DFT results

Cu in Fm-3m, Sb on Cu's site | r2SCAN | partial charge on antimony from Bader analysis 0.12 e | atomic magnetic moment of antimony 0 μ_B | relaxation volume 11.7 Å^3 | shortest Sb-Cu interatomic distance 2.62 Å
TiAlN2 in I41/amd, Sb_N defect, ordered phase of the alloy | r2SCAN | partial charge on antimony from Bader analysis -1.56 e | atomic magnetic moment of antimony 0 μ_B | relaxation volume 25.8 Å^3 | shortest Sb-Al interatomic distance 2.31 Å | shortest Sb-Ti interatomic distance 2.38 Å | shortest Sb-N interatomic distance 2.91 Å
Sb_Ta in a-Ir45Ta55, site average | r2SCAN (remark: a learned potential made the glass) | Bader partial charge of antimony -0.24 e | atoms-in-molecules (AIM) volume of Sb 18.5 Å^3 | local moment on the Sb atom 0 μ_B | NN distance around Sb 2.66 Å
ZrSi2 in Cmcm, Sb migration by the vacancy mechanism, on Si's site, paired with a vacancy of Si, axes c < a < b | r2SCAN | Bader charge on Sb in the most stable configuration -1.03 e | magnetic moment of Sb in the lowest-energy state 0 μ_B | ground-state relaxation volume 4.7 Å^3 | shortest Sb–Si interatomic distance in the most stable configuration 2.58 Å | shortest Sb–Zr interatomic distance in the most stable configuration 2.77 Å
amorphous Mo2C with one added Sb atom, relaxed from the largest voids, site-averaged | r2SCAN (remark: a learned potential made the glass) | net Bader charge on Sb in the relaxed resting position -0.21 e | QTAIM atomic volume of Sb at the equilibrium position 19.2 Å^3 | magnetic moment of Sb at rest 0 μ_B | dNN of Sb at its relaxed site 2.48 Å
ZrN in Fm-3m, Sb_N defect | r2SCAN | partial charge on antimony from Bader analysis -1.39 e | atomic magnetic moment of antimony 0 μ_B | relaxation volume 24.3 Å^3 | shortest Sb-Zr interatomic distance 2.57 Å | shortest Sb-N interatomic distance 3.29 Å
Ta4N3 in I4/mmm, Sb_i diffusion, NaCl-derived structure with ordered structural vacancies | r2SCAN | Bader charge on Sb in the most stable configuration -0.79 e | magnetic moment of Sb in the lowest-energy state 0 μ_B | ground-state relaxation volume 22.6 Å^3 | shortest Sb–Ta interatomic distance in the most stable configuration 2.51 Å | shortest Sb–N interatomic distance in the most stable configuration 3.06 Å
TaC in Fm-3m, vacancy-mediated Sb diffusion, substituting for C, as a complex with a vacant C site | r2SCAN | Bader charge on Sb in the most stable configuration -0.79 e | magnetic moment of Sb in the lowest-energy state 0 μ_B | ground-state relaxation volume 17.4 Å^3 | shortest Sb–Ta interatomic distance in the most stable configuration 2.54 Å | shortest Sb–C interatomic distance in the most stable configuration 3.03 Å
GaSb, Sb_Ga defect, q = +2 | r2SCAN | Q_Sb (Bader, single atom at r = 0.0 Å from the defect centre) 0.03 e | avg. Bader charge (4 Sb sites, 2.8 Å from defect center) -0.17 e | avg. Bader charge (11 Ga sites, 4.4 Å from defect center) 0.31 e
Sb_W in a-W39Si23N38, site average | r2SCAN (remark: a learned potential made the glass) | Bader partial charge of antimony 0.32 e | atoms-in-molecules (AIM) volume of Sb 19.2 Å^3 | local moment on the Sb atom 0 μ_B | NN distance around Sb 2.29 Å
Ti2AlN in P63/mmc, Sb_Ti defect | r2SCAN | partial charge on antimony from Bader analysis -1.45 e | atomic magnetic moment of antimony 0 μ_B | relaxation volume 9.3 Å^3 | shortest Sb-Al interatomic distance 2.62 Å | shortest Sb-N interatomic distance 2.93 Å | shortest Sb-Ti interatomic distance 3.10 Å
NbN in P-6m2, vacancy-mediated Sb diffusion, substituting for Nb, as a complex with a vacant Nb site | r2SCAN | QB(Sb, TS) from Bader charge analysis 1.06 e | magnetic moment of Sb at the transition state 0.01 μ_B | relaxation volume at the saddle point 3.7 Å^3 | nearest antimony-nitrogen distance at the transition state 2.22 Å | nearest antimony-niobium distance at the transition state 2.80 Å